Computed values

With hybrid DFT (HSE06), we obtain for interstitial Tc in diamond cubic Si in Fd-3m (charge -1, spin 1, about Td symmetry, nucleus: Tc with 10 Si at 2.44 to 2.72 Å, part of the defect and with the most spin) (remark: transition-metal guests' couplings missed their lab check; sensitive to the k-mesh; the orbital term is left out, and may be large) an isotropic ⁹⁹Tc hyperfine coupling a of -175 MHz and an axial ⁹⁹Tc hyperfine coupling b (A∥ = a + 2b) of 0.00 MHz.